orthorhombic Rb2Cs2O [Pbam] by r2SCAN meta-GGA -> field gradient Vzz at O -2.46 10²¹ V/m², asymmetry η of the gradient at O 0.04, quadrupole coupling of ¹⁷O 1.53 MHz